Computed values

Q: What does DFT-PBEsol give for Pb$_2$SnSeTe$_2$ [Cm]?
A: The lattice constant a is 7.685 Å, the lattice constant b is 4.437 Å, the lattice constant c is 10.87 Å, the density is 7.769 g/cm³, the mean distance to the nearest neighbour is 3.105 Å and the mean distance from Se to its 6 nearest neighbours is 3.038 Å.